{"compound": "As2SbTe3", "space_group": "P-3m1, #164", "method": "vdW-DF2", "calculated band gap [eV]": 0.00}
{"compound": "GaAl4AsSb4", "space_group": "Imm2, #44", "method": "HSE", "calculated band gap [eV]": 1.32}
{"compound": "SnPtS3Te", "space_group": "P3m1, #156", "method": "vdW-DF3-opt1", "calculated band gap [eV]": 0.00}
{"compound": "C14H12N2S4", "space_group": "P-1, #2", "system": "at p = 2 GPa", "method": "LDA", "calculated band gap [eV]": 0.64}
{"compound": "AgPbSeF", "space_group": "P4/nmm, #129", "method": "SCAN", "calculated band gap [eV]": 1.39}
{"compound": "SrCaAuN", "space_group": "Cmcm, #63", "method": "HSE", "calculated band gap [eV]": 0.00}
{"compound": "CrMoN2", "space_group": "P4/mmm, #123", "system": "at p = 3 GPa", "method": "GGA-PBEsol", "calculated band gap [eV]": 0.00}
{"compound": "BaPb3S4", "space_group": "P4/mmm", "method": "HSE", "calculated band gap [eV]": 1.34}
{"compound": "Cr3C2", "space_group": "Cmcm, #63", "experiment": "Cr3C2 (Pnma): band gap = 0 eV (metallic, no gap)", "method": "AM05", "calculated band gap [eV]": 0.00}
{"compound": "MgIn2Se2Te2", "space_group": "C2, #5", "method": "HSE", "calculated band gap [eV]": 1.89}
{"compound": "KAlTe2", "space_group": "C2/c", "method": "DD-r²SCANH", "calculated band gap [eV]": 3.57}
{"compound": "S", "space_group": "C2/c, #15", "system": "sheared by +1.5% between the [010] and [001] axes", "experiment": "unstrained S (Fddd): band gap = 2.5 eV", "method": "DD-RSH-CAM", "calculated band gap [eV]": 3.38}